Simulation summary

Crystal, Symmetry, Case, Functional, Lowest optical phonon frequency at Γ (imaginary shown as negative) [cm^-1]
SrSnS2, P4/mmm, on the lattice of CaSnS2, PET-OMAD-S (machine-learned potential), -68.06